- ordered CoGa$_{0.5}$Al$_{0.5}$ in P4/mmm, tetragonal: r²SCAN net magnetic moment μ 0.00 μ_B/atom
- MnIn$_{2}$CrO$_{6}$ in P1, triclinic: r2SCAN+U net magnetic moment μ 0.00 μ_B/atom
- Ba$_{3}$Au$_{8}$ in Immm, orthorhombic: r²SCAN per-atom electron population of the occupied Ba(5p) states 6.0, occupied Ba 5p band centre relative to E$_{F}$ -13.82 eV, per-atom electron population of the occupied Au(5d) states 9.8, occupied Au 5d band centre relative to E$_{F}$ -4.22 eV
- Ga2CrPuO8 in Cmmm: r²SCAN spontaneous magnetization 0.36 T